{"compound": "Cd₂GeS₄", "space_group": "I-4", "method": "r2SCAN meta-GGA", "density [g/cm³]": 4.22, "energy above competing phases [meV/atom]": 13, "cohesive energy [eV/atom]": 3.16}
{"compound": "Sc₂Ir₃Ga", "space_group": "Cmmm", "method": "r2SCAN meta-GGA", "density [g/cm³]": 13.10, "energy above competing phases [meV/atom]": 30, "cohesive energy [eV/atom]": 6.30, "states at Fermi level [per eV per atom]": 0.14}
{"compound": "Ni₆Au₁₁Ge₇", "space_group": "P2₁", "method": "r2SCAN meta-GGA", "density [g/cm³]": 13.26, "energy above competing phases [meV/atom]": 67, "cohesive energy [eV/atom]": 3.93, "states at Fermi level [per eV per atom]": 0.30}
{"compound": "K₂Zn₃H₈", "space_group": "Pc", "method": "r2SCAN meta-GGA", "density [g/cm³]": 2.47, "energy above competing phases [meV/atom]": 21, "cohesive energy [eV/atom]": 2.07}
{"compound": "AgHg₂GaS₄", "space_group": "I-42m", "method": "r2SCAN meta-GGA", "density [g/cm³]": 6.19, "energy above competing phases [meV/atom]": 18, "cohesive energy [eV/atom]": 2.73}
{"compound": "Ac₃GaN₄", "space_group": "Pnma", "method": "r2SCAN+rVV10", "density [g/cm³]": 9.62, "energy above competing phases [meV/atom]": 137, "cohesive energy [eV/atom]": 5.34}
{"compound": "ordered In₀.₅Al₀.₅N", "space_group": "Pna2₁", "method": "r2SCAN+rVV10", "density [g/cm³]": 5.57, "energy above competing phases [meV/atom]": 10, "cohesive energy [eV/atom]": 4.90}
{"compound": "W₂₅N₃₆", "space_group": "P321", "system": "no spin", "method": "r2SCAN meta-GGA", "density [g/cm³]": 12.90, "cohesive energy [eV/atom]": 6.61, "states at Fermi level [per eV per atom]": 0.022}
{"compound": "Sc8ThN9", "space_group": "I4/mmm", "method": "r2SCAN meta-GGA", "density [g/cm³]": 5.41, "energy above competing phases [meV/atom]": 75, "cohesive energy [eV/atom]": 6.57, "states at Fermi level [per eV per atom]": 0.11}
{"compound": "Co₄AlSi₃", "space_group": "Im-3m", "method": "r2SCAN meta-GGA", "density [g/cm³]": 6.79, "energy above competing phases [meV/atom]": 46, "cohesive energy [eV/atom]": 5.02, "states at Fermi level [per eV per atom]": 0.14}
{"compound": "ordered UGe₀.₅Si₂.₅", "space_group": "I4/mmm", "method": "DFT (PBEsol)", "density [g/cm³]": 8.85, "energy above competing phases [meV/atom]": 15, "states at Fermi level [per eV per atom]": 0.80}
{"compound": "ScZrNbAl₃", "space_group": "R3m", "method": "r2SCAN meta-GGA", "density [g/cm³]": 4.55, "energy above competing phases [meV/atom]": 42, "cohesive energy [eV/atom]": 4.94, "states at Fermi level [per eV per atom]": 0.62}
{"compound": "MoIrPt₇", "space_group": "Fmm2", "method": "DFT-LDA", "density [g/cm³]": 20.85, "energy above competing phases [meV/atom]": 12, "states at Fermi level [per eV per atom]": 0.99}
{"compound": "Y7Cu3Te12", "space_group": "P1", "method": "r2SCAN+rVV10", "density [g/cm³]": 5.77, "energy above competing phases [meV/atom]": 15, "cohesive energy [eV/atom]": 4.65}
{"compound": "RbLi6(BO3)2F", "space_group": "Pnma", "method": "r2SCAN meta-GGA", "density [g/cm³]": 2.56, "energy above competing phases [meV/atom]": 5, "cohesive energy [eV/atom]": 5.00}
{"compound": "Mo₅ReAsTe₇", "space_group": "P1", "method": "r2SCAN meta-GGA", "density [g/cm³]": 7.48, "energy above competing phases [meV/atom]": 60, "cohesive energy [eV/atom]": 4.12, "states at Fermi level [per eV per atom]": 0.22}
{"compound": "HfZr₃Fe₄Ge₂Si₂", "space_group": "Pmm2", "method": "r2SCAN meta-GGA", "density [g/cm³]": 7.64, "energy above competing phases [meV/atom]": 13, "cohesive energy [eV/atom]": 5.57, "states at Fermi level [per eV per atom]": 0.53}
{"compound": "B2 CsBr", "method": "r2SCAN+rVV10", "density [g/cm³]": 4.57, "energy above competing phases [meV/atom]": -334, "cohesive energy [eV/atom]": 3.19, "observed": "density 4.4 g/cm³ (CsCl type), cohesive energy 143.4 kcal/mol (298 K)"}
{"compound": "Ca₂Pd₂Sb", "space_group": "P4/mbm", "method": "r2SCAN meta-GGA", "density [g/cm³]": 6.11, "energy above competing phases [meV/atom]": 137, "cohesive energy [eV/atom]": 3.79, "states at Fermi level [per eV per atom]": 0.49}
{"compound": "Cs2PbSnTe4", "space_group": "P-1", "method": "r2SCAN+rVV10", "density [g/cm³]": 5.18, "energy above competing phases [meV/atom]": 49, "cohesive energy [eV/atom]": 3.00}
{"compound": "Rb₇Al₆Si₆", "space_group": "Fmmm", "method": "DFT (PBEsol)", "density [g/cm³]": 2.02, "energy above competing phases [meV/atom]": 24, "states at Fermi level [per eV per atom]": 0.26}
{"compound": "ErNiSi", "space_group": "Pnma", "method": "r2SCAN meta-GGA", "density [g/cm³]": 8.57, "energy above competing phases [meV/atom]": -30, "states at Fermi level [per eV per atom]": 0.53}
{"compound": "NiCuSb₂", "space_group": "P-3m1", "method": "r2SCAN meta-GGA", "density [g/cm³]": 8.30, "energy above competing phases [meV/atom]": 15, "cohesive energy [eV/atom]": 3.52, "states at Fermi level [per eV per atom]": 0.35}
{"compound": "Zr3Ti7Si6", "space_group": "P-62m", "method": "r2SCAN meta-GGA", "density [g/cm³]": 4.90, "energy above competing phases [meV/atom]": 27, "cohesive energy [eV/atom]": 5.70, "states at Fermi level [per eV per atom]": 0.43}
{"compound": "Ba2PdH4", "space_group": "P21/c", "method": "r2SCAN+rVV10", "density [g/cm³]": 5.15, "energy above competing phases [meV/atom]": 18, "cohesive energy [eV/atom]": 3.23}
{"compound": "KSnP", "space_group": "P6₃mc", "method": "r2SCAN meta-GGA", "density [g/cm³]": 3.50, "energy above competing phases [meV/atom]": 20, "cohesive energy [eV/atom]": 2.94}
{"compound": "InAl2P3", "space_group": "Cmc21", "method": "r2SCAN meta-GGA", "density [g/cm³]": 3.28, "energy above competing phases [meV/atom]": 3, "cohesive energy [eV/atom]": 3.92}
{"compound": "CaPdGe₃", "space_group": "Pm-3n", "method": "r2SCAN meta-GGA", "density [g/cm³]": 6.30, "energy above competing phases [meV/atom]": 102, "cohesive energy [eV/atom]": 4.00, "states at Fermi level [per eV per atom]": 0.25}
{"compound": "TiFeGe₂", "space_group": "Pbam", "method": "r2SCAN meta-GGA", "density [g/cm³]": 7.18, "energy above competing phases [meV/atom]": 31, "cohesive energy [eV/atom]": 4.63, "states at Fermi level [per eV per atom]": 0.50}
{"compound": "LiBaGaN₂", "space_group": "P2₁/c", "method": "r2SCAN+rVV10", "density [g/cm³]": 5.54, "energy above competing phases [meV/atom]": 43, "cohesive energy [eV/atom]": 4.01}
{"compound": "Ca7PbCu8O16", "space_group": "P4/mmm", "method": "HSE06 hybrid DFT", "density [g/cm³]": 5.40, "energy above competing phases [meV/atom]": 46}
{"compound": "NdZnAsO", "space_group": "R-3m", "method": "r2SCAN meta-GGA", "density [g/cm³]": 6.65, "energy above competing phases [meV/atom]": 11}